With RPBE, we obtain for a 2D form of Zr3SSe5 an electron affinity of 5.01 eV.
Calculations on Mo3W4N7 [P-6m2] (under biaxial strain of +1.2% in the (11-20) plane) with r²SCAN yield a V/N of 10.4 Å^3/atom.
Experimentally, Al0.25Ga0.75N (alloy) has an optical gap of 4.2 eV (film, nanostructure, 10 K, approximate absorption edge, waveguide layer in GaN quantum dot heterostructure, photoluminescence excitation). With r²SCAN, we obtain for Ga3AlN4 [Cm] a calculated band-gap energy of 3.05 eV.
With GGA-PBEsol, we obtain for CuZnO2 [P4/mmm] an electronic DOS g(EF) of 0.357 states/eV per atom and a mean carrier speed at the Fermi energy of 4.735 10⁵ m/s.
Calculations on ZrHf9 [P-6m2] with AM05 yield a V/N of 21.8 Å^3/atom.
Calculations on TaSi2C3 [P3m1] with GGA-PBEsol yield a heat of formation of 0.00 eV per atom.
Calculations on NiAs2 [Pnnm] (on the lattice of CuAs2) with GGA-PBEsol yield a density of electronic states g(E) within roughly 0.2 eV on either side of the Fermi level of 0.497 states/eV per atom.
With MACE-MPA-0 (machine-learned potential), we obtain for TaK2AsO6 [Fm-3m] (remark: without LO-TO splitting) a highest phonon wavenumber at q = 0 (without LO–TO splitting) of 786 cm^-1.
Calculations on SiGe [R-3m] (on the lattice of SiSn) with GGA-PBEsol yield a ⟨dNN⟩ of 2.547 angstrom and a ⟨d⟩ from the Ge site to its 4 NNs of 2.616 angstrom.
With DFT-LDA, we obtain for hafnium trisulfide (HfS3) [P2_1/m] ((001) biaxial strain, ε∥ = +4.5%, ε⊥ = 0) (remark: doubtful) a hole conductivity effective mass (directional harmonic mean) of 0.837 m_e.
With GGA-PBE, we obtain for HfTa2C3 [I4/mmm] a calculated band-gap energy of 0.00 eV.
In experiments on ZnS (hexagonal (C6v)), the electron mass is 0.28 m_e (single crystal). Calculations on 4H-zinc sulphide [P6_3mc] with PBE+D3(BJ) yield a me* of 0.17 m_e.